{"formula": "MnAuCu6", "sg": "P-6m2", "xc": "DFT-PBEsol", "remark": "not the ground state", "DOS within ~0.4 eV of E_F [states/eV per atom]": 0.458, "spin polarization ratio near the Fermi energy [%]": -29.76, "largest on-site spin moment [Bohr magnetons]": 3.704}
{"formula": "Ir3Zn7", "sg": "P-1, No. 2", "case": "substitutional nickel on the zinc site (site 4 of 4), 1-in-21 replacement", "xc": "hybrid DFT (HSE06)", "DOS within ~0.4 eV of E_F [states/eV per atom]": 0.219}
{"formula": "VPd3", "sg": "Pm-3m", "case": "K substituting for V, 1 in 8", "xc": "DFT (r2SCAN)", "DOS within ~0.4 eV of E_F [states/eV per atom]": 0.888, "spin polarization ratio near the Fermi energy [%]": 48.29, "net spin magnetization integrated over the cell [Bohr magnetons]": 9.19, "largest on-site spin moment [Bohr magnetons]": 1.706}
{"formula": "Sc4GaC2Bi", "sg": "P-6m2, No. 187", "case": "neutral vacancy on the bismuth sublattice, calculated in a cell of 32 atoms", "xc": "DFT (r2SCAN)", "DOS within ~0.4 eV of E_F [states/eV per atom]": 0.368}
{"formula": "YScAgCu", "sg": "P4mm, No. 99", "case": "substitutional palladium on the copper site, 1-in-8 replacement", "xc": "DFT-PBEsol", "DOS within ~0.4 eV of E_F [states/eV per atom]": 0.826}
{"formula": "NbMo8", "sg": "I4/mmm, No. 139", "case": "neutral niobium-on-molybdenum antisite (next to 8 Mo), calculated in a cell of 27 atoms", "xc": "r²SCAN+rVV10", "DOS within ~0.4 eV of E_F [states/eV per atom]": 0.556}
{"formula": "La4Ni3Sb8", "sg": "P-4m2, No. 115", "case": "substitutional bismuth on the antimony site (site 3 of 4), 12.5% Bi-doped", "xc": "DFT (r2SCAN)", "DOS within ~0.4 eV of E_F [states/eV per atom]": 0.537}
{"formula": "CaCu2AlS4", "sg": "I-42m, No. 121", "xc": "DFT (LDA)", "DOS within ~0.4 eV of E_F [states/eV per atom]": 0.357}
{"formula": "Lu2Ni2Sn", "sg": "P4/mbm, No. 127", "xc": "MS0", "DOS within ~0.4 eV of E_F [states/eV per atom]": 0.597}
{"formula": "TaFe3", "sg": "Pm-3m, No. 221", "xc": "OFR2", "DOS within ~0.4 eV of E_F [states/eV per atom]": 0.964, "spin polarization ratio near the Fermi energy [%]": -32.45, "largest on-site spin moment [Bohr magnetons]": 1.110}
{"formula": "Pd6CuBi", "sg": "P4/mmm, No. 123", "case": "neutral copper-on-palladium antisite (next to 2 Bi, 2 Cu and 8 Pd), calculated in a cell of 32 atoms", "xc": "DFT-PBEsol", "DOS within ~0.4 eV of E_F [states/eV per atom]": 0.836}
{"formula": "Co2ZnSi", "sg": "Cmmm, No. 65", "xc": "DFT (r2SCAN)", "DOS within ~0.4 eV of E_F [states/eV per atom]": 0.479, "Voigt–Reuss–Hill shear modulus [GPa]": 89.93, "VRH Young's modulus [GPa]": 235.7, "ν_H": 0.310, "aggregate compressional wave velocity V_P [km/s]": 6.348, "aggregate shear-wave velocity V_S [km/s]": 3.329}